With r2SCAN with a full core hole, we obtain for an O atom (neighbours Ga at 1.82 Å (which has 4 O), Ga at 1.88 Å (4 O), Zn at 1.99 Å (4 O)) in amorphous GaZnO_x (Ga/Zn = 5/1) (pristine structure from quench run 3, 1 eV line broadening, absolute energy scale set by the measured peak of ZnO) (remark: such values missed their lab check; a learned potential made the glass) a photon energy at which the O K-edge absorption cross section first reaches 0.25 Mb of 532.80 eV, a center of mass of the O K-edge XAS spectrum between 528 and 548 eV of 538.75 eV, a location of the 1st of 4 maxima in the O K-edge absorption cross-section of 534.6 eV, an O K-edge absorption peak energy (2nd of 4 peaks) of 537.3 eV, an O K-edge XANES peak position (peak 3 of 4) of 543.6 eV and a X-ray absorption peak energy Ep (O K edge, 4th of 4 peaks) of 546.2 eV. Calculations on gaseous WH4F2 with ωB97X-D3(BJ) yield a permanent dipole moment of 0.80 D. With rev-vdW-DF2, we obtain for the band of the Mo-N stretch of N bonded to two C and Mo (3 modes per cell) at the reacting site after the step O-H* + Mo(NMe2)4 → O-Mo(NMe2)3* + HNMe2 on low-cristobalite SiO2(101) (single-silanol coverage: 4.9 nm⁻²) (slab model with a cell area of 1.6 nm²) (remark: not checked against measurements; the product may have lower forms; less sure, as it couples to atoms that were held) an infrared intensity I⊥ (per cell, field perpendicular to the surface plane) of 11 km/mol. With PBEsol on HSE06 geometries, we obtain for Ga at the Si position neighboring vanadium at the Si position in 4H-SiC (P63mc, hexagonal) (4H polytype, charge -1, spin 1/2, on the hexagonal site of Si and the quasi-cubic site of Si, about Cs symmetry, nucleus: Si with 4 C at 1.84 to 1.90 Å, 3.12 Å from the atom with the most spin, mean of 2 alike) a local spin population from Voronoi analysis of 0.008 electrons. Calculations on one impact of a neutral 25 eV Kr atom on single-layer WSe2 (incident along the normal, aimed at a point 0.1 Å from the highest W atom, on a line that passes 1.84 Å from Se at the top and 1.87 Å from Se at the top, slab at 0 K) with r2SCAN molecular dynamics (remark: not checked against measurements; one trajectory, not a mean) yield an exit energy of the reflected Kr of 4.02 eV, a scattered Kr energy normalized to its incident energy of 16.1 %, an outgoing angle of the reflected krypton atom with respect to the surface normal of 2 degrees and an angular deflection of the scattered krypton from its initial direction of 178 degrees. Calculations on substitutional Mn_Si at the coincidence-site interface of C54-structure TiSi2(001) with wurtzite-structure AlN(000-1) terminated by N (a single solute atom per 0.79 nm², 4:9 in-plane cell ratio, misoriented by 0.1°, AlN strained 2.5%/1.9%, shortest axis taken as a and longest as c) with RPBE (remark: the same calculation in r2SCAN missed its lab check; an idealized interface, with no sites tried inside the AlN; the conductor would break within itself first; the fracture surfaces are metastable) yield an effect of solute on work of separation, per solute atom, Rice-Wang (positive = cohesion-enhancing, negative = embrittling), TiSi2-side fracture surface carrying the solute of 0.23 eV. With HSE06 ΔSCF on r2SCAN+rVV10 geometries, we obtain for an N atom (in H8NSi3; bonded to 3 Si) of the adsorbed product of the step N-H* + SiH3(NSi2H6) → N-SiH2(NSi2H6)* + H2 on β-Si3N4(0001) surface with 6.0 NH2 and 6.0 NH groups per nm² (adsorbed at an areal density of 0.67/nm²) (remark: not checked against measurements; the product may have lower forms) a shift in N 1s core ionisation energy relative to nitrogen attached to 3 Si in SiH3(NSi2H6) gas of -1.60 eV. With spin-polarized r2SCAN+rVV10 on geometries relaxed without spin, we obtain for a shorted capacitor of polar (Pca21) HfO2 (111) between Cr(111) electrodes (6 cation planes thick, bcc Cr strained to fit the film, abrupt single-domain model, polarization counted from cubic fluorite) (remark: the same calculation in HSE06 missed its lab check; the electrode is strained by up to 5.6%; sensitive to spin) an electron Schottky barrier height with polarization pointing away from the interface of 1.24 eV, a φBn at the interface where P points from the film into the electrode of 1.82 eV, a hole Schottky barrier height with polarization pointing away from the interface of 3.76 eV and a depth of the valence-band maximum below the electrode Fermi level (P toward the interface) of 3.18 eV. With DLPNO-CCSD(T)/CBS//B3LYP-D4 plus ωB97M-V/SMD solvation with no outer waters, we obtain for the aqueous-phase ligand substitution step [MoO4]²⁻ + H3PO4 ⇄ [MoO3(HPO4)]²⁻ + H2O (ligand, in any protonation state: phosphate) (remark: not checked against measurements, and ωB97M-V/SMD's mean absolute error on binding constants is 9.3 log units) a logarithm of the equilibrium constant (log_10 K) at 25 °C of 10.5. With B2GP-PLYP-D3(BJ)//ωB97X-D3(BJ), we obtain for the gas-phase ion-pair formation e⁻ + MnCp(CO)2(CNMe) → Mn(CO)2(CNMe)⁺ + Cp⁻ + e⁻ (CNMe: methyl isocyanide) (remark: not checked against measurements; the double hybrid and the other functionals disagree) a 0 K thermochemical threshold energy of 9.84 eV. Calculations on Ca and Si co-doped wurtzite AlN (16.7% and 16.7% of cation sites, respectively) ((0001) film, -3% biaxial strain, one Al32Ca8Si8N48 SQS) with r2SCAN+rVV10 yield an average Bader charge of Al of 2.50 e. With ωB97M-V/SMD//B3LYP-D4, we obtain for the intermediate in the aqueous oxidation of the Si-Si bond of Si(OH)2-Si on an edge of a ten-atom cage cut from silicon and capped with H, as on a (100) face (a cluster model of silicon) by H2SO5 (3 further explicit waters, etchant at 1 mol/L, its parts already together, multistep oxidation; at this point: adduct) a Wiberg bond order between the central Si and the leaving Si of 0.92, an IAO partial charge of the central Si of 1.05 e and a partial charge on the leaving silicon from intrinsic atomic orbital analysis of -0.02 e. Calculations on lead-doped GaAs (F-43m) with a dopant concentration of 6.9×10²⁰ atoms/cm³ (3.12% of the gallium replaced) (neutral dopants in a periodic supercell, lattice constants fixed at the undoped r2SCAN values, -43m site symmetry) with DFT-r2SCAN (remark: not checked against measurements) yield an interatomic distance from Pb averaged over its first nearest neighbors (1NN) of 2.716 Å, a displacement Δr of Pb relative to the host lattice site of 0.00 Å and a mean NN distance dNN of the replaced atom (undoped host) of 2.454 Å. With DFT-r2SCAN, we obtain for a Zn atom (bonded to 4 O and 1 H; to 4 O without the defect; 2.02 Å from the defect) at interstitial H (charge -1; as H on metal; nearest metals Zn at 1.7 Å, Zn at 2.0 Å, Zn at 2.4 Å, Zn at 2.5 Å and Zn at 2.9 Å) in amorphous GaZnO_x (Ga/Zn = 1/5) (remark: not checked against measurements; a learned potential made the glass; usually not the lowest form at this charge; without the cell's charged background, about 0.2 eV higher per unit of positive charge; with the core hole its sign may differ) a Zn 1s binding energy shift without final-state effects, relative to the Zn average in the defect-free film of -0.08 eV and a Zn 1s BE shift (initial state only, same atom, defective minus pristine) of -0.10 eV. With LAK on r2SCAN geometries, we obtain for a Zn atom (bonded to 4 O; 2.62 Å from the defect) at an O vacancy holding one H (charge -1; as H on metal; the missing O was bonded to 1 Ga and 3 Zn; nearest metals Zn at 1.5 Å, Ga at 1.7 Å, Zn at 2.0 Å, Zn at 2.3 Å and Ga at 3.5 Å) in amorphous mixed oxide of indium, gallium and zinc in the atomic proportions 1:3:6 (remark: such values missed their lab check; a learned potential made the glass; metals trap two of the electrons, and in HSE06 such forms are almost never as stable as charge +1) a ⁶⁷Zn C_Q of 22.2 MHz. With DFT-PBEsol, we obtain for the band of the Si-O stretch of OH bonded to Hf and Si (one mode per cell) at the reacting site before the step O-H* + O-HfCl3* → (O)2HfCl2* + HCl (earlier: HfCl4 binds at O-H and loses Cl as HCl) on OH/H-terminated Si(100)-(2×1) (one of each per dimer, all OH on the same side of the dimer row) (slab model with a cell area of 1.2 nm²) an average length of the stretching bonds of 1.731 Å.